| formula | space group | system | functional | remark | result |
|---|---|---|---|---|---|
| BiSbTe3 | P2/m | Ta on Sb's site, an ordered alloy | HSE06 | a further charge may be stable; this method missed its lab check | highest stable charge state 2 e; lowest stable defect charge state 0.00 e |
| a-Si:H (10% H, H<sub>12</sub>Si<sub>108</sub> cell) | - | reaction Si-H + CH3OH → Si-OCH3 + H2 of one molecule with one Si-H bond, one bond chosen as typical (1.49 Å), attacked Si coordinated by 1 H and 3 Si, leaving H by 1 Si | r2SCAN+rVV10 | this method missed its lab check on reaction energies; a learned potential made the glass; some cells of the glass have a lower form | Gibbs free energy of reaction at 25 °C with the byproduct released to the gas phase and each gas at 1 bar 0.00 eV; Gibbs free energy of reaction at 400 °C with the byproduct released to the gas phase and each gas at 1 bar 0.23 eV; Gibbs free energy of reaction at 900 °C with the byproduct released to the gas phase and each gas at 1 bar 0.49 eV |
| adsorbed Rh monomer at a type-B step (triangular microfacet) on Hf(0001) | - | - | r2SCAN+rVV10 | this method missed its lab check on barriers; the slab's magnetism may be an artefact | migration barrier along the step bottom, by hopping 0.151 eV |
| an extra Co atom in amorphous Zr2Al2O7 | - | charge 0, mean over cells | PBEsol on r2SCAN geometries | not checked against measurements; a learned potential made the glass; charge or spin leaves the guest in some cells; a lower path may be missing | effective migration barrier over 10 Å, measured from the lowest site 1.79 eV |
| bare SrO-terminated tetragonal SrTiO<sub>3</sub>(001) after adsorption of 5.0 HF per nm² | - | removal of one surface atom as SrF2(g), 1.21 nm² supercell | RPBE//r2SCAN+rVV10 | not checked against measurements; a rebuilt layer, which a real surface needn't reach; an upper bound | ΔE<sub>rem</sub> (minimum over sites found, any ligands supplied by the surface) 3.15 eV |
| wurtzite AlN | P63mc | Ca on Al's site next to interstitial H, charge +1, spin 1/2, about C1 symmetry, nucleus: H with 1 N at 1.03 Å, part of the defect, 4.69 Å from the atom with the most spin | HSE06 | - | ¹H principal hyperfine coupling constant (smallest in magnitude) -0.14 MHz; median-magnitude eigenvalue of A(¹H) -0.35 MHz; largest-magnitude eigenvalue of A(¹H) 2.51 MHz |
| amorphous In-Ga-Zn oxide (In:Ga:Zn = 1:3:2) | - | O atom (bonded to 1 In, 1 Ga and 1 Zn; 3.20 Å from the defect) at an O vacancy holding one H (charge -1; as H on metal; the missing O was bonded to 2 Ga and 1 Zn; nearest metals Ga at 1.5 Å, Ga at 1.6 Å, Zn at 2.0 Å, Ga at 3.5 Å and Zn at 3.5 Å) | HSE06 on r2SCAN geometries | such values missed their lab check; a learned potential made the glass; metals trap two of the electrons, and in HSE06 such forms are almost never as stable as charge +1 | ¹⁷O quadrupole coupling constant (C_Q) 5.69 MHz |
| monoclinic HfO2 | P21/c | Nb on Hf's site next to interstitial O, in its lowest form at each charge | HSE06 | the supercell may bias an open shell's anisotropy; not checked against measurements | dΔE_f/dε for (001) in-plane biaxial strain (positive in tension), q = -2, ε<sub>F</sub> = 0 at the VBM 22 meV/%; formation energy strain slope, uniaxial tension ∥ [100], q = -2, E<sub>F</sub> − E<sub>VBM</sub> = 0 10 meV/% |
| excess Rh atom in non-crystalline TeO<sub>2</sub> | - | q = 0, cell-to-cell mean | PBEsol on r2SCAN geometries | not checked against measurements; a learned potential made the glass; a lower path may be missing | effective migration barrier over 10 Å, measured from the lowest site 2.13 eV |
| non-crystalline Ga-Zn oxide of metal composition Ga:Zn = 5:1 | - | O atom (bonded to 2 Ga and 1 Zn at 1.82 to 2.06 Å) (the lower in coupling of 2 such), sample 4, generated by quenching, no defect introduced | LAK on r2SCAN geometries | such values missed their lab check; a learned potential made the glass | ¹⁷O quadrupole coupling constant (C_Q) -3.19 MHz |
| baddeleyite (ZrO<sub>2</sub>) | - | Mo<sub>Zr</sub>, charge -1, spin 3/2, about C1 symmetry, nucleus: O with 3 Zr at 2.13 to 2.26 Å and 1 Mo at 2.22 Å, 2.22 Å from the atom with the most spin | HSE06 | - | PAW-sphere p spin population of the atom 0.018 electrons |
| the fifth transition state in the aqueous cleavage of the In-P bond of In(OH)2(H2O)-PH2 (a cluster model of InP) by acetic acid | - | 3 further explicit waters, etchant at 1 mol/L, a path on which the metal first binds the new group; at this point: In-P breaks | B3LYP-D4/C-PCM | - | In–P distance to the leaving group 3.770 Å; magnitude of the imaginary frequency ν‡ 42 1/cm |
| Ti<sub>2</sub>N | P4<sub>2</sub>/mnm, tetragonal | P<sub>i</sub>, most stable site, P replaces N and kicks it off its lattice site, P bonded to 6 Ti, displaced N off-lattice | r2SCAN | rough, from a coarse k-mesh | relaxation volume 16.7 Å³ |
| gaseous [AlMe2(OiPr)]2 | - | name: isopropoxodimethylaluminium dimer | binary-encounter-Bethe (BEB) theory on G0W0 levels//ωB97X-D3(BJ) | not checked against measurements | Maxwellian EII rate coefficient at kT_e = 2 eV 8e-16 m³/s; Maxwellian EII rate coefficient at kT_e = 3 eV 7.1e-15 m³/s; Maxwellian EII rate coefficient at kT_e = 5 eV 4.9e-14 m³/s; Maxwellian EII rate coefficient at kT_e = 10 eV 2.7e-13 m³/s |
| gas-phase reaction IrCl₃ + N₂H₄ → Ir(NH₂NH)Cl₂ + HCl | - | - | r2SCAN-D4//ωB97X-D3(BJ) | the same calculation in ωB97M-V missed its lab check on transition metals' reaction enthalpies; strong spin-orbit coupling is left out | ΔH<sub>r</sub>(T = 298 K) -58.2 kJ/mol |
| Pca2_1 Hf<sub>0.5</sub>Zr<sub>0.5</sub>O<sub>2</sub> (111) slab in vacuum (5 cation layers) | - | 4 H<sub>2</sub>O adsorbed per side and 1 H⁺ moved to the negative side from the positive side for every 45 Å², alternately stacked Hf and Zr planes, polar direction parallel to c | r2SCAN+rVV10 | not checked against measurements | Δd_1,2/d<sub>bulk</sub> (cation layers counted from the positive-polarization face) -0.6 % |
| amorphous oxide with a metal composition of In:Ga:Zn = 2:1:1 | - | In atom (with a share of the trapped electrons; neighbours O at 2.11, 2.13, 2.26, 2.42 and 2.47 Å; nearest metal In at 2.79 Å; 2.28 Å from the defect) at an O vacancy holding one H (charge -1; as H on metal; the missing O was bonded to 3 In and 1 Zn; nearest metals In at 1.8 Å, In at 2.1 Å, Zn at 2.2 Å, In at 2.3 Å and Ga at 3.2 Å) | r2SCAN | such values missed their lab check, which had only other elements; a learned potential made the glass; it may ionize in a larger cell; metals trap two of the electrons, and in HSE06 such forms are almost never as stable as charge +1 | C_Q(¹¹⁵In) -333 MHz; electric-field-gradient (EFG) asymmetry η 0.83 |
| interstitial O atom beneath the RuAl(100) surface with Al termination | - | 7 O adatoms per cell (9.8 nm⁻²), the most weakly bound one moved to its preferred subsurface site no deeper than 2.15 Å while the rest remain adsorbed | BEEF-vdW on rescaled rev-vdW-DF2 geometries | the same calculation in rev-vdW-DF2 missed its lab check on pure metals; the layer reconstructs the surface, and other reconstructions may be lower; metastable, as a structure with a displaced host atom lies lower | E<sub>rel</sub> with respect to O_ads 1.07 eV |
| breakdown of Mo(CH<sub>2</sub>CHCH<sub>2</sub>)<sub>4</sub>* into Mo(CH<sub>2</sub>CHCH<sub>2</sub>)<sub>3</sub>* and CH<sub>2</sub>CHCH<sub>2</sub>* on an Mo(110) surface carrying a preadsorbed O layer of 11.4 atoms per nm² | - | supercell area of 1.75 nm² | RPBE//rev-vdW-DF2 | the layer has a lower arrangement that the search missed | transition-state energy relative to the gas-phase reactant 3.59 eV |
| hydroxylated α-Al2O3(0001), with 15.3 bridging OH per nm² | - | band of the rock of CH3 bonded to Si (mixed with the bend of OH bonded to two Al; the highest in wavenumber of 3 such; 3 modes per cell) at the reacting site before the step O-SiMe3* + TiCl4 → O-TiCl3* + SiMe3Cl (earlier: SiMe3(NMe2) binds at O-H and loses NMe2 as HNMe2), 1.4 nm² cell | r2SCAN+rVV10 | such values missed their lab check in r2SCAN+rVV10 | lowest harmonic normal-mode frequency within the band 807 1/cm; highest harmonic normal-mode frequency within the band 852 1/cm |
| clean (110)-oriented InAs surface | - | neutral O atom on As's site, 1.57 nm² supercell | r2SCAN+rVV10 | this method missed its lab check | surface segregation energy from the 6th atomic layer, negative if favorable -0.67 eV; segregation energy from the sixth atomic layer to the second atomic layer, negative if favourable -0.21 eV; subsurface segregation energy from layer 6 to layer 3, negative if favored 0.08 eV; segregation energy from the sixth to the fourth atomic layer, negative if favourable -0.05 eV |
| NiSi | Pnma | randomly placed Ag atoms on Ni sites, 6.2 per 100 lattice sites, or 12% of the Ni sites | PBEsol | - | density ρ 6.24 g cm⁻³; relative volume difference from the pristine crystal with the same number of sites (uncertain by 0.5 percentage points or more) 4.6 % |
| H interstitial at the SiO<sub>2</sub>/Si<sub>0.75</sub>Ge<sub>0.25</sub>(001) interface (Si<sub>0.75</sub>Ge<sub>0.25</sub> strained to Si) | - | depth of 0.6 Å in amorphous SiO<sub>2</sub> from interface 1, 1 Si neighbor(s) in charge state +1, 1 Si neighbor(s) in charge state -1 | HSE06 | one site in one model; includes a wider rearrangement of the stack; its rebonding leaves an atom further out short of a bond; this method missed its lab check | +1/0 CTL relative to the Si<sub>0.75</sub>Ge<sub>0.25</sub> VBM 0.64 eV; trap depth below the Si<sub>0.75</sub>Ge<sub>0.25</sub> conduction band edge, +1/0 transition 0.27 eV; ε(+1/0) − E<sub>VBM</sub>, a-SiO<sub>2</sub> 4.42 eV; depth of the (+1/0) defect level below the conduction band edge of amorphous SiO<sub>2</sub> 3.05 eV |
| one Cd atom on defect-free freestanding single-layer 1T-PtS<sub>2</sub> | - | - | HSE06+rVV10 on r2SCAN+rVV10 geometries | the same calculation in r2SCAN+rVV10 missed its lab check; may not be converged | E<sub>bind</sub> at the most favourable binding site, free-atom reference, positive when bound 0.22 eV |
| hydrogen interstitial defect in amorphous In-Ga-Zn oxide of metal composition In:Ga:Zn = 4:1:1 | - | realization no. 4 of the 174-atom cell | r2SCAN + transition-state theory | a learned potential made the glass; the activation energy is too high, to judge by measurements | log10 of the diffusion pre-exponential factor D<sub>0</sub> in cm²/s, charge state +1, 100 to 400 °C -0.6 |
| antipolar orthorhombic Pbca Hf<sub>0.5</sub>Zr<sub>0.5</sub>O<sub>2</sub> with a barium cation fraction of 3.12% and a compensating oxygen-vacancy concentration of 1.56% of O sites | - | on a (001) polar-phase template at -3% epitaxial strain, in its own energetically favored orientation, one Zr<sub>16</sub>Hf<sub>15</sub>BaO<sub>63</sub> quasirandom configuration | r2SCAN+rVV10 | - | Bader charge of Ba (average) 1.53 e; Bader charge of Hf (average) 2.72 e; Bader charge of Zr (average) 2.68 e; Bader charge of O (average) -1.35 e |
| polar orthorhombic (Pca21) HfO2 with Mg on 3.12% of the cation sites and Nb on 6.25% of the cation sites | - | stress-free, one quasi-random Hf29Nb2MgO64 cell | LDA | not checked against measurements | cell parameter a 5.175 Å; lattice constant b 4.964 Å; lattice constant c 4.989 Å |
| HfSiO<sub>4</sub> | I4<sub>1</sub>/amd, tetragonal | N<sub>O</sub>-Si<sub>Hf</sub> associate, charge 0, spin 1/2, about Cs symmetry, nucleus: Hf with 7 O at 2.11 to 2.25 Å and 1 N at 2.41 Å, 2.41 Å from the atom with the most spin | PBEsol on HSE06 geometries | - | net spin within the atom's Voronoi cell -0.010 electrons |
| LaF<sub>3</sub> (0001) surface | - | ligand transfer F* + Al(CH3)2(OCH3) → OCH3* + AlF(CH3)2, which hands OCH3 to a top La atom (originally bonded to 9 F), 1.33 nm² supercell | r2SCAN+rVV10 | not checked against measurements; other bonds change too | E<sub>rxn</sub>, isolated reactants to isolated products -0.05 eV; final-state energy before desorption, relative to the separated reactants -2.07 eV; desorption energy of the product molecule 2.02 eV |
| reaction Ru(CH2CHCHCH2)(PhEt)* → Ru(CH2CHCHCH2)* + PhEt* on Ru(10-15) precovered with 11.8 H per nm² | - | 1.69 nm² cell, PhEt: ethylbenzene | optB88-vdW//rev-vdW-DF2 | the same calculation in rev-vdW-DF2 missed its lab check on clean surfaces' barriers | transition-state energy relative to the gas-phase reactant -2.67 eV |
| Pca2_1 ZrO<sub>2</sub> (010) slab in vacuum (6 cation layers) | - | polar axis c, 2×1 cell, bare, doped with 1 La for Zr and 1 interstitial H per 54 Å² cell, dopants in the middle layers | r2SCAN+rVV10 | not checked against measurements; the doped film is only metastable; the k-mesh can miss a band edge | E<sub>vac</sub> − E<sub>VBM</sub> at the surface with the higher E<sub>vac</sub> 8.03 eV; ionization energy (IE) on the side with the lower vacuum energy 7.47 eV; electron affinity of the surface with the higher vacuum level 4.37 eV; electron affinity of the surface with the lower vacuum level 3.81 eV; calculated band gap E<sub>g</sub> (counting any surface states) 3.7 eV |
| Si<sub>0.5</sub>Ge<sub>0.5</sub>(100) passivated with OH on the Si end and H on the Ge end of every dimer, switching sides from one dimer to the next in the row | - | reacted NF3 (split into F2N (on Ge) and F (on Si)), adsorbed at an areal density of 0.82/nm² | r2SCAN on r2SCAN+rVV10 geometries | one random arrangement of the alloy; other products may be lower | ΔE<sub>vac</sub> (adsorbate-covered minus adsorbate-free surface) 0.62 eV |